- (10-11)-oriented Ru3Zr2Sb2 surface (No. 160), Zr termination above Ru, Sb, Ru, Zr and Ru, from the bulk band edges: DFT-r2SCAN electron affinity 2.3 eV
- (100)-oriented β-Cu4BaS3 surface, Cu4BaS3 termination above Cu4BaS3, from the bulk band edges: DFT-r2SCAN ionization energy 3.9 eV
- K2SnBr6 (P4/mnc), (100) surface, ending in half a plane of Br over half a plane of Br and K2SnBr2, from the bulk band edges: DFT-HSE06 electron affinity 5.0 eV
- SrSnO3 (strontium stannate) (No. 74), neutral strontium-site vacancy, Sr-rich chemical potentials: DFT-r2SCAN (remark: Another defect let the crystal relax to a form that is 3 meV per atom lower, so the crystal is unstable at 0 K, and these numbers are for the undistorted form) formation energy 10.0 eV
- AgMg2GaTe4 (I-42m), Si on Ga's site: r²SCAN+rVV10 with HSE06 band edges emission width at 300 K (hole capture at charge 0) 0.30 eV
- Ba2RhGe (R3m): r²SCAN+rVV10 volume 36 Å³ per atom
- Ni2ZrSn (Fm-3m), (111) surface, ending in Zr over Ni: DFT-r2SCAN work function 2.9 eV
- zircon (ZrSiO4), silicon on the zirconium site, at the defect's most favorable μ limit: r²SCAN with HSE06 band edges formation energy with Fermi level at valence band top (charge +3) 2.17 eV, formation energy with Fermi level at valence band top (charge +1) 3.42 eV, formation energy with Fermi level at valence band top (charge 0) 4.51 eV, formation energy with Fermi level at valence band top (charge -1) 9.56 eV, formation energy with Fermi level at valence band top (charge -2) 15.00 eV
- rutile SnO2 (P42/mnm), (110) surface, ending in O over Sn2O2: DFT-r2SCAN outer atoms move out from slab middle (O) 0.06 Å
- (10-11)-oriented Ni3Fe surface (No. 194), FeNi termination above 2 Ni: DFT-r2SCAN moment within spheres of topmost atoms (Ni) 0.88 μB, moment within spheres of topmost atoms (Fe) 3.22 μB
- VSiO9P2 (No. 130), neutral silicon-site vacancy, Si-rich chemical potentials: r²SCAN+U formation energy 11.8 eV
- Ba2Si3O8 (P21/c), (001) surface, ending in O over Ba, 2 O, BaSi, O, 2 O, Si, 2 O, Si, Si, 2 O, Si, 2 O, O, BaSi and O: DFT-r2SCAN surface energy 1.2 J/m²
- (11-2)-oriented La6SiSe2S3 surface (No. 12), La6SiSe2S3 termination above La6SiSe2S3: r²SCAN+rVV10 work function 2.5 eV
- BaNbSbO6 (P-31c), O vacancy: DD-RSH-CAM (remark: further charges may be stable) transition level above valence band (+2/0) 3.95 eV, transition level below conduction band (+2/0) 1.99 eV
- InxGa1−xSe (x = 0.104) (No. 160), configurationally random alloy: DFT-HSE06 gaps to the conduction edge at other points (zone-boundary point k = (0.5, 0, 0.5)) 1.89 eV, gaps to the conduction edge at other points (zone-boundary point k = (0, 0.5, 1)) 1.94 eV
- CaSc2O4 (calcium scandate) (No. 227), scandium-site vacancy: r²SCAN with HSE06 band edges emission width at 300 K (electron capture at charge -2) 0.66 eV